compound; symmetry; system; method; remark; result
Al4PAs2Sb; Amm2; neutral Al vacancy (next to 2 As and 2 P), 32-atom cell; r²SCAN; -; "calculated width of the largest electronic gap close to EF 1.200 eV; calculated energy gap between occupied and unoccupied states 0.000 eV"
PtHf10Sb5; C2; neutral Hf-site vacancy (15-fold site), 32-atom cell, μi = μi(pure element); BLYP; doubtful: it includes the strain energy of another functional's geometry; formation enthalpy 0.77 eV